Computed values

Compound & Space group & System & Method & Remark & Substitutional energy [eV] \\
\hline
tetragonal Sr₂ZrSnO₆ & I4/m, No. 87 & Bi replacing Sr (BiSr), 1 of 6 replaced & PET-OMat-S+D3(BJ) (machine-learned potential) & - & 5.58 \\
hexagonal HfSiC₂ & P6₃mc, No. 186 & Sb replacing Si (SbSi), (0001) biaxial strain ε∥ = +0.8% (ordered-cell indexing), 1 of 8 sublattice sites & r2SCAN meta-GGA & - & 2.51 \\
MgZn5O6 & P3m1 & Al substituting for Zn (site 2 of 5), 1 in 15 & DFT-LDA & doubtful: it includes the strain energy of another functional's geometry & -2.71 \\
trigonal ZrWC & P3m1, No. 156 & Hf replacing Zr (HfZr), 1 of 9 replaced & GGA-PBE & - & -0.21 \\
rhombohedral Cd₂SSe & R3m, No. 160 & P replacing S (PS), 1 of 7 replaced & GGA-PBEsol & - & 2.26 \\
hexagonal MgZnSe₂ & P6₃mc, No. 186 & Cu replacing Mg (CuMg), (0001) biaxial strain ε∥ = +1.2% (ordered-cell indexing), 1 of 8 sublattice sites & GGA-PBE & - & 2.87 \\
YSc2N3 & C2/m & Ti substituting for Sc (site 1 of 3), 1 in 8 & GGA-PBEsol & doubtful: it includes the strain energy of another functional's geometry & 0.31 \\
BaZrO3 & I4/mcm & F substituting for O (site 1 of 2), 1 in 18 & DFT-LDA & doubtful: it includes the strain energy of another functional's geometry & 0.60 \\
orthorhombic Si₃GeO₈ & Cmmm, No. 65 & Ga replacing Si (GaSi) (site 2 of 2), 1 of 6 replaced & PBE+D3 & doubtful: it includes the strain energy of another functional's geometry & 4.13 \\
trigonal In₂Ga₂SSe₃ & P3m1, No. 156 & Cd replacing Ga (CdGa) (site 2 of 2), 1 of 8 replaced & SevenNet-l3i5+D3(BJ) (machine-learned potential) & - & 0.59 \\
orthorhombic SiGe & Imm2, No. 44 & Sb replacing Ge (SbGe), 1 of 16 replaced & GGA-PBE & - & 0.76 \\
monoclinic GaAl₅N₃P₃ & Cm, No. 8 & Sc replacing Al (ScAl) (site 1 of 5), 1 of 15 replaced & PET-OMAD-S (machine-learned potential) & - & -1.08 \\
cubic FeGa & Pm3̄m, No. 221 & Si replacing Ga (SiGa), 1 of 16 replaced & SevenNet-l3i5 (machine-learned potential) & - & -0.53 \\
antifluorite magnesium germanide & - & Cu replacing Mg (CuMg), 1 of 32 replaced & PET-OMat-S (machine-learned potential) & - & 0.87 \\
RuB2 & Pmmn & Co substituting for Ru, 1 in 8 & DFT-LDA & doubtful: it includes the strain energy of another functional's geometry & 0.62 \\
trigonal SnSSe & P3m1, No. 156 & P replacing S (PS) (site 1 of 2), 1 of 8 replaced & PBE+D3 & doubtful: it includes the strain energy of another functional's geometry & 1.68 \\